{"formula": "Mo(110), with half a layer of O in threefold hollows (2×1)", "case": "surface Mo atom (bonded to O and 10 Mo, and to O and Ru of the adsorbate; 1.1 Å below the adsorbate-free surface's top heavy atom) beside reacted RuO4 (split into O3Ru (on Mo) and O (on Mo)), coverage 0.89 per nm²", "xc": "RPBE ΔSCF on r2SCAN+rVV10 geometries", "remark": "its lab check passed, but had no case like this; other products may be lower", "Mo 3d5/2 BE (vs. EF, one-point calibration to experiment) [eV]": 228.18, "Mo 3d5/2 chemical shift referenced to the substrate's own Mo 3d5/2 line [eV]": 0.29}